Simulation summary

compound	case	method	remark	result
SiH2Cl2 adsorbed on Si/Ti-terminated C54-TiSi2(131) (axes a < b < c)	-	r2SCAN+rVV10//rev-vdW-DF2	the same calculation in rev-vdW-DF2 missed its lab check on binding energies; some starts fell apart, so it may be short-lived	adsorption Gibbs free energy ΔG_ads(T, p) at T = 200 °C and p = 10 Pa, harmonic approximation -0.46 eV; adsorption Gibbs free energy ΔG_ads(T, p) at T = 300 °C and p = 10 Pa, harmonic approximation -0.21 eV; adsorption Gibbs free energy ΔG_ads(T, p) at T = 400 °C and p = 10 Pa, harmonic approximation 0.03 eV
non-crystalline Si3N4	one Kr atom	r2SCAN on r2SCAN+rVV10 geometries	not checked against measurements; a learned potential made the glass	dissolution energy at the most favourable site (referenced to the free gas, negative for binding, 5-cell median) 2.26 eV